Computed values

Within HSE06, germanium replacing antimony (site 2 of 2) in ordered AlP$_{0.5}$Sb$_{0.5}$ [R3m] (1-in-8 replacement) is found to have a calculated electronic gap between occupied and empty levels of 0.000 eV.